First-principles data

formula	space group	case	theory	mean distance to the nearest neighbour [Å]	distance between the film's outermost nuclei [Å]	shortest distance between two atoms [Å]
monoclinic BaTeO3(001) surface	P2_1/m	t_film = 6.8 Å	r2SCAN	2.046	4.942	1.865